Simulation summary

crystal	space group	system	theory	result	measured
Mg2RhB6	Pbam	(311) surface	DFT-r2SCAN	surface energy 2.07 J/m^2	-
(022̄1) C₆Ti₇ surface	R3̄	-	DFT-PBEsol	work function φ 3.18 eV	-
(100) perovskite O₃TiY surface	-	-	DFT-r2SCAN	surface energy 1.44 J/m^2	-
AgCs₂I₆Sc	I4/m	-	DFT-r2SCAN	bulk modulus 20 GPa	-
Bi₈Rh₅	P1̄	-	r2SCAN+rVV10	volume per atom 23.8 Å^3/atom	-
C₄Hf₂ScTa	R3̄m	-	DFT-r2SCAN	shear modulus 182 GPa; modulus of elasticity 435 GPa	-
U3V2O11(SeO4)3	C2	(100) surface	r2SCAN+rVV10	semi-local DFT ionization potential (IP) 7.42 eV; electron affinity χ from a semilocal functional 5.16 eV	-
ilmenite-type MnNiO₃	R3̄	-	DFT-HSE06	highest magnetic moment on any atom 2.56 Bohr magnetons; μ_0M_s 0.25 T; magnetic energy difference ΔE = E_other − EFM (lowest-energy other order) -70 meV per magnetic atom	ordered moment = 2.2 μB (for Mn, neutron diffraction), saturation magnetisation = 0.126 T (ilmenite, 298 K)
O₆SiTh₂	C2/c	-	DFT-r2SCAN	shear modulus 54 GPa; modulus of elasticity 148 GPa	-
RuAl2	I4/mmm	(110) surface	DFT-r2SCAN	surface energy 1.93 J/m^2	-
CsRbBa3IrTa3O13	Amm2	-	r2SCAN+rVV10	volume per atom 14.6 Å^3/atom	-
lutetium oxyselenide	P3̄m1	-	DFT-r2SCAN	magnetization M 0.00 μ_B/atom	-
Ni₃O₇Zn	R3̄	-	r2SCAN+U	bulk modulus 123 GPa	-
Al₄MgPt₃	R3̄m	-	DFT-r2SCAN	mass density 8.84 g/cm3; energy above the convex hull of competing phases 61 meV/atom; E_coh per atom 5.10 eV/atom; electronic density of states at the Fermi level N(EF) 0.32 per eV per atom	-
(100) Cu₂NiSn surface	Pmmn	slab: large	BEEF-vdW, on RPBE's structures	ΔE_ads of H* (DFT, BEEF-vdW) -0.23 eV; ΔE_ads of S* (DFT, BEEF-vdW) -1.21 eV; E_ads(H) − E_ads(S) (BEEF-vdW) 0.98 eV	-
CMgSc₂	P3m1	-	DFT-r2SCAN	mass density 2.70 g/cm3; energy above the convex hull of competing phases 63 meV/atom; E_coh per atom 4.73 eV/atom; electronic density of states at the Fermi level N(EF) 0.40 per eV per atom	-